Within hybrid DFT (HSE06), RuCd2Cl6 (C2/m, #12) is found to have a calculated band gap E_g of 3.14 eV. Within DFT (r2SCAN), the (10-10) surface plane of wadeite-type HfRb2Si3O9 is found to have a surface energy per unit area of 0.86 J/m^2. The (110) surface plane of Ta4Zr5C5N4 (I4/mmm, #139) was studied in DFT (r2SCAN), where its surface energy per unit area equals 1.50 J/m^2. Within DFT (r2SCAN), the (110) surface plane of polarite (BiPd) is found to have a surface energy per unit area of 0.59 J/m^2. PbAl3Au2 (P-3m1, #164) was studied in DFT (r2SCAN), where its rigidity modulus equals 25 GPa and its modulus of elasticity equals 66 GPa. Within DFT (r2SCAN), the neutral point defect V_{N} in Zr6Hf6Mg2CaLi18N24 (P-3m1, #164) (N-rich limit) is found to have a defect formation energy of 3.79 eV. Within DFT (r2SCAN), the (100) surface plane of RhGa3O6 (P21/m, #11) is found to have a ΔE_ads (molecularly adsorbed H2O, this calculation's functional) of -1.28 eV. Pb8K8O11 (P2, #3) (non-spin-polarized) was studied in DFT (r2SCAN), where its mass density equals 5.91 g/cm3 and its atomisation energy per atom equals 3.56 eV per atom.